{"compound": "vacuum-separated Hf0.5Zr0.5O2 (112) slab containing 8 cation planes and constructed from the tetragonal structure (space group P42/nmc)", "system": "alternating Hf/Zr planes, NH replacing O at a coverage of 1 per 37 Å² per side, indexed to a 3.6 × 3.6 × 5.2 Å cell", "method": "r2SCAN on r2SCAN+rVV10 geometries", "remark": "not checked against measurements", "energy of the crystal that it was cut from relative to the bulk monoclinic (P21/c) phase [meV per cation]": 114.1}